Calculated properties

compound	space group	case	theory	remark	formation energy [eV]
AlInO3 (aluminum indium oxide)	R3c, rhombohedral	Va(In)[0], 40-atom supercell, referenced to the pure elements	SevenNet-l3i5+D3(BJ) (machine-learned potential)	-	7.81
Hf2ZrMoPb2	C2/m	neutral Pb-on-Hf antisite, 36-atom cell, from the pure elements	GGA-PBEsol	-	1.82
GaAs (gallium arsenide)	-	Va(As)[0], As-rich case, periodic cell with 54 atoms	DFT-LDA	doubtful: it includes the strain energy of another functional's geometry	3.30
GeSi5N8	I-4, tetragonal	Ge(Si)[0] (site 1 of 2), 28-atom supercell, referenced to the pure elements	PBEsol+D3(BJ)	doubtful: it includes the strain energy of another functional's geometry	2.67
hcp Al	P63/mmc	neutral H interstitial, 36-atom cell, from the pure elements	WC	doubtful: it includes the strain energy of another functional's geometry	0.61
NaLiY2Se4	C2/m	neutral Li vacancy, 32-atom cell, from the pure elements	GGA-PBEsol	-	3.08
ScSbSeTe2	R3m, rhombohedral	Va(Se)[0], 35-atom supercell, referenced to the pure elements	PBE+D3(BJ)	-	4.05
Cu-Al compound CuAl3	P4/mmm, tetragonal	Al(Cu)[0], Cu-rich case, periodic cell with 32 atoms	optB86b-vdW	doubtful: it includes the strain energy of another functional's geometry	0.69
laitakarite (Bi4Se3)	-	Va(Se)[0] (3-fold site), biaxially strained by +0.8% in the (0001) plane, supercell of 28 atoms, bismuth-rich	optB88-vdW	doubtful: it includes the strain energy of another functional's geometry	1.10
SnSi7 (tin silicide)	R3, rhombohedral	Va(Sn)[0], Si-rich case, periodic cell with 32 atoms	GGA-PBE	doubtful: it includes the strain energy of another functional's geometry	2.77
Zr2CSe	R-3m, rhombohedral	Se(C)[0], 28-atom supercell, referenced to the pure elements	PET-OMat-S (machine-learned potential)	-	1.01
HfMoN2 (hafnium molybdenum nitride)	P-6m2, hexagonal	Va(Hf)[0], 32-atom supercell, referenced to the pure elements	GGA-PBE	-	2.93
ZrTi2N3 (zirconium titanium nitride)	I4/mmm, tetragonal	Va(N)[0] (next to 2 Ti and 4 Zr), 30-atom supercell, referenced to the pure elements	r2SCAN+D3(BJ)	-	3.49
WMoSTe3	P3m1, trigonal	Mo(W)[0], 24-atom supercell, referenced to the pure elements	GGA-PBE	doubtful: it includes the strain energy of another functional's geometry	-0.46
Hf2SSe3	P3m1, trigonal	Hf(i)[0], 24-atom supercell, referenced to the pure elements	PBE+D3(BJ)	-	-1.27
BiSb3Te6	Cm, monoclinic	Bi(Sb)[0] (site 2 of 3), 30-atom supercell, referenced to the pure elements	MACE-MPA-0 (machine-learned potential)	doubtful: it includes the strain energy of another functional's geometry	-0.16